First-principles data

Calculations on Ti3Ir2NiGa2Al (space group #38) with r²SCAN yield a formation energy of -0.83 eV/atom.

With r2SCAN+D3(BJ), we obtain for ZrVI6 (space group #162) (8 GPa) (remark: not the ground state) a net magnetic moment of 0.38 μB/atom.